DFT results

| formula | symmetry | functional | magnetization M [μB/atom] |
|---|---|---|---|
| LuRuH3 | Pm-3m | r²SCAN | 0.00 |
| Ca1 Hg3 | #221 | r²SCAN | 0.00 |